Crystal, Space group, Theory, Calculated density [g/cm3], Decomposition energy (negative if stable) [meV atom⁻¹]
Tm4O5Te, P-3m1, r2SCAN, 9.64, 112